{"compound": "Hf6ZrNbN8", "space_group": "P3m1", "system": "C substituting for N (site 7 of 8), 12.5% C", "method": "GGA-PBEsol", "density of states N(E) averaged over approximately EF ± 0.4 eV [states/eV per atom]": 0.255}
{"compound": "Li4UO5", "space_group": "I4/m", "system": "(110) surface, 14.2 Å film", "method": "HSE", "electron affinity [eV]": 2.38}
{"compound": "rhombohedral Mg₄NiAu₂ (10-10)", "space_group": "R-3m, rhombohedral", "system": "5.2 Å film", "method": "HSEsol", "density of states N(E) averaged over approximately EF ± 0.2 eV [states/eV per atom]": 0.361}
{"compound": "rhombohedral InGaAs₂", "space_group": "R-3m, rhombohedral", "system": "Tl substituting for Ga (Tl_Ga), 1 in 7", "method": "r²SCAN", "density of states N(E) averaged over approximately EF ± 0.4 eV [states/eV per atom]": 0.481}
{"compound": "Hf2ZrCo2Si3", "space_group": "Cmcm", "method": "HSE12", "density of states N(E) averaged over approximately EF ± 0.4 eV [states/eV per atom]": 0.406}
{"compound": "Sn3S3Se2Te", "space_group": "P1", "system": "I substituting for Te, 1 in 4", "method": "SG4", "calculated occupied-unoccupied gap [eV]": 0.000}
{"compound": "monoclinic SbTe₅", "space_group": "P2/m, monoclinic", "system": "P substituting for Sb (P_Sb), 1 in 4", "method": "HSE", "remark": "doubtful: the cells may differ in a second way, such as a distortion that only some of them made, so their differences needn't come from the stated change", "ΔE_sub [eV]": 0.31}
{"compound": "orthorhombic lithium superoxide (001)", "space_group": "Pbca, orthorhombic", "system": "11.0 Å film", "method": "GGA-PBEsol", "electron affinity [eV]": 4.47}
{"compound": "hexagonal ZrMo₂N₃", "space_group": "P6₃/mcm, hexagonal", "method": "HSE", "density of states N(E) averaged over approximately EF ± 0.4 eV [states/eV per atom]": 0.393}
{"compound": "orthorhombic CsRbAuP", "space_group": "Ama2, orthorhombic", "system": "neutral He interstitial (Heᵢ), 32-atom cell, from the pure elements", "method": "HSE", "remark": "doubtful: it includes the strain energy of another functional's geometry", "defect formation enthalpy ΔHf [eV]": 0.60}
{"compound": "trigonal Pd₂P", "space_group": "P31m, trigonal", "system": "neutral missing Pd atom (v_Pd) (4-fold site), 27-atom cell, P-rich", "method": "AM05", "remark": "doubtful: it includes the strain energy of another functional's geometry", "defect formation enthalpy ΔHf [eV]": 0.42}
{"compound": "Sc3Zn2Ga", "space_group": "P-3m1", "system": "(11-20) surface, 4.7 Å film", "method": "HSE", "workfunction [eV]": 3.71}
{"compound": "Sc2CrC2", "space_group": "C2/m", "method": "HSE03", "calculated bandgap energy [eV]": 0.00}
{"compound": "orthorhombic MnCr₂WO₈ (100)", "space_group": "Cmmm, orthorhombic", "system": "9.5 Å film", "method": "r²SCAN", "remark": "not the ground state", "surface energy per unit area [J/m²]": 1.31}
{"compound": "tetragonal CoMg₃In", "space_group": "P4/mmm, tetragonal", "method": "r²SCAN", "remark": "doubtful: the cell and its end members may not have kept one structure", "CoIn₄–CoMg₄ mixing energy (Pm-3m endmembers as reference) [meV/atom]": -66.33}
{"compound": "orthorhombic Cd₂Zn₃S₄Se", "space_group": "Imm2, orthorhombic", "method": "HISS", "calculated minimum vertical band gap [eV]": 2.746}